Simulation summary

Cu (Fm-3m), slip by 1/6[11-2] on (111), under 3% compressive strain along the plane's normal, counting the work against that constant stress by RPBE on r2SCAN geometries (remark: not checked against measurements) -> unstable stacking-fault energy, relaxed only along the normal 210 mJ/m², generalized stacking fault energy (GSFE) at the end of the slip path, relaxed only normal to the fault plane 51.6 mJ/m²
NiAl (Pm-3m), slip by 1/2[1-11] on (110), under 3% tensile strain along the plane's normal, counting the work against that constant stress by DFT-r2SCAN (remark: not checked against measurements) -> unstable stacking-fault energy, relaxed only along the normal 788 mJ/m², position of the unstable stacking fault as a fraction of the slip vector (normal relaxation only) 0.6, maximum restoring stress, relaxation along the plane normal only 8.85 GPa, generalized stacking fault energy (GSFE) at the end of the slip path, relaxed only normal to the fault plane 669 mJ/m²
gallium antimonide (GaSb) (F-43m), shear displacement of 1/2[1-10] across the (111) slip plane, shuffle set, εxx = εyy = +2% with x and y in the slip plane by LDA on r2SCAN geometries (remark: not checked against measurements) -> unstable stacking-fault energy, relaxed only along the normal 944 mJ/m²
zinc selenide (ZnSe) (F-43m), shear displacement of 1/2[1-10] across the (110) slip plane by LDA on r2SCAN geometries (remark: not checked against measurements; the true top may lie between two points) -> unstable SFE with both in-plane and out-of-plane relaxation 910 mJ/m²
beryllium oxide (BeO) (P63mc), shear displacement of 1/3[-12-10] across the (10-10) slip plane, slip between atomic layers 1.54 Å apart, 2% in-plane biaxial tension by LDA on r2SCAN geometries (remark: not checked against measurements) -> unstable stacking-fault energy, relaxed only along the normal 2818 mJ/m²
boron arsenide (BAs) (F-43m), shear displacement of 1/6[11-2] across the (111) slip plane, slip between the closely spaced atomic planes (glide set) by HSE06 on r2SCAN geometries (remark: not checked against measurements) -> unstable stacking-fault energy, relaxed only along the normal 2615 mJ/m², generalized stacking fault energy (GSFE) at the end of the slip path, relaxed only normal to the fault plane 51.5 mJ/m²
titanium (Ti) (P63/mmc), shear displacement of 1/3[2-1-10] across the (0001) slip plane by DFT-r2SCAN (remark: not checked against measurements; this method probably overstates the magnetism; the true top may lie between two points) -> unstable SFE with both in-plane and out-of-plane relaxation 449 mJ/m², fractional slip displacement at the energy maximum, with lateral as well as normal relaxation 0.36
zinc sulphide (ZnS) (F-43m), shear displacement of 1/6[11-2] across the (111) slip plane, slip between the narrowly spaced planes (glide set), 3% out-of-plane compression, p–V-type work against that constant normal stress counted by LDA on r2SCAN geometries (remark: not checked against measurements) -> unstable stacking-fault energy, relaxed only along the normal 1014 mJ/m², generalized stacking fault energy (GSFE) at the end of the slip path, relaxed only normal to the fault plane 26.7 mJ/m²